When TS2 for H₂SO₄-assisted Si–O hydrolysis of Si(OSiH₃)₂F-OSiH₃ (SiO₂ cluster model) in water (3 further explicit waters, etchant at 1 mol/L, its parts already together, associative path; at this point: 2 H transfers) is calculated with ωB97M-V/SMD//B3LYP-D4, the Si(central)–O(leaving) Wiberg index is 0.45, the IAO charge on the central Si atom is 1.93 e and the IAO charge on the leaving O is -0.91 e. When the first transition state in the aqueous cleavage of the Si-O bond of Si(CH3)3-OSi(OH)3 (a cluster model of a silylated oxide or low-k film) by H2O2 (keeping its O-O bond) (3 further explicit waters, etchant at 1 mol/L, associative path; at this point: Si-O forms and 2 H transfers) is calculated with ωB97M-V/SMD//B3LYP-D4, the Si(central)–O(leaving) Wiberg index is 0.44, the IAO charge on the central Si atom is 1.50 e, the IAO charge on the leaving O is -1.02 e and the WBI of the forming Si–O bond is 0.38. When the second intermediate in the aqueous cleavage of the Si-O bond of SiF3-OSi(OH)2F (a cluster model of SiO2) by water (helped by H3PO4) (3 further explicit waters, etchant at 1 mol/L, associative path; at this point: adduct) is calculated with ωB97M-V/SMD//B3LYP-D4, the Si(central)–O(leaving) Wiberg index is 0.66, the IAO charge on the central Si atom is 2.02 e and the IAO charge on the leaving O is -1.02 e. We ran ωB97M-V/SMD//B3LYP-D4 on the first intermediate in the aqueous cleavage of the Si-O bond of Si(CH2Cl)(OH)2-OSiH3 (a cluster model of a low-k film or a silane's monolayer) by HF (3 further explicit waters, etchant at 1 mol/L, associative path; at this point: adduct) and found that its Si(central)–O(leaving) Wiberg index is 0.49, its IAO charge on the central Si atom is 1.82 e, its IAO charge on the leaving O is -0.99 e and its WBI(Si–F, new bond) is 0.47.